According to HSE06-D3(BJ)//r2SCAN+rVV10 with a CCSD(T) cluster correction, the etch step (*O)2SiF2 + Cl2(g) → (*O)SiClF2 + *OCl (Cl2 breaking the Si-O back bond) on hydroxylated α-quartz SiO2(0001) (9.7 geminal silanols/nm²) (1.44 nm² cell) (remark: not checked against measurements) has a binding energy of the reactant to the surface (negative if bound) of -0.32 eV.
At the HSE06-D3(BJ)//r2SCAN+rVV10 with a ωB97M-V cluster correction level, the reaction C2H4(g) → C2H4* (addition to dangling bonds; one C atom bonds to each site) at the two atoms of one dimer (bare Si and bare Si) on otherwise Cl-terminated Si(001)-(2×1) (2.36 nm² cell) (remark: not checked against measurements) shows an initial-state adsorption energy ΔE_ads (negative if energetically favourable) of -0.98 eV and a reaction energy ΔE (separated reactants → product) of -2.65 eV.
At the r2SCAN+rVV10 level, the etch step (*Ge)2(*SiH)GeH + HF(g) → (*Ge)2GeHF + *SiH2 (HF breaking the Ge-Si dimer bond) on Si0.5Ge0.5(100)-(2×1) with one H per dimer atom (1.22 nm² cell) (remark: not checked against measurements; one random arrangement of the alloy) shows an initial-state adsorption energy E_ads (negative values indicate binding) of -0.17 eV and a reaction energy relative to the separated reactants of -0.50 eV.
According to HSE06-D3(BJ)//r2SCAN+rVV10 with a ωB97M-V cluster correction, the etch step (*Ge)3GeCl + H(g) → (*Ge)2GeHCl + *Ge• (H• breaking the Ge-Ge back bond) on Ge(111) with every top Ge atom bearing a single Cl (1.25 nm² cell) (remark: not checked against measurements) has an initial-state adsorption energy E_ads (negative values indicate binding) of 0.00 eV.